DFT results

With r2SCAN + T-matrix and Boltzmann transport, we obtain for Al on the Si site in 4H-carborundum in P63mc, No. 186 (4H, hexagonal silicon site, -1 charge state, defect density 1e20 cm⁻³, electron-phonon scattering neglected) (remark: this method missed its lab check on dopants that give free carriers; the defect's scattering is probably a little low) a mean defect-induced phonon scattering rate at 2 THz of 0.011 ns⁻¹, a mean defect-induced phonon scattering rate at 3 THz of 0.053 ns⁻¹, a mean defect-induced phonon scattering rate at 4 THz of 0.17 ns⁻¹, a mean defect-induced phonon scattering rate at 6 THz of 1.4 ns⁻¹, a mean defect-induced phonon scattering rate at 8 THz of 11 ns⁻¹ and a mean defect-induced phonon scattering rate at 12 THz of 20 ns⁻¹.
With PBEsol (partly with r2SCAN force constants) + T-matrix and Boltzmann transport, we obtain for interstitial Cu in β-Ga2O3 in C2/m (charge +1, no free-carrier scattering, 1e20 defects/cm³) (remark: the same calculation in r2SCAN missed its lab check on dopants that give free carriers; the defect's scattering is probably a little low; the longest shear waves are probably too slow) a mean defect-induced phonon scattering rate at 1 THz of 0.48 ns⁻¹.